DFT results

When the point defect Ga$_{\mathrm{Si}}$ (next to 3 C and 1 Ge) in trigonal Si$_{3}$CGe$_{2}$ (space group P3m1) (+2.25% biaxial strain in the (0001) plane (indexed on the ordered cell), 16.7% Ga doping) is calculated with GGA-PBEsol, the lattice parameter a is 3.724 Å, the unit-cell parameter c is 9.205 Å, the average distance from the dopant site to its 4 nearest neighbors is 2.287 Å and the relative variation of the volume per atom is 1.897 %.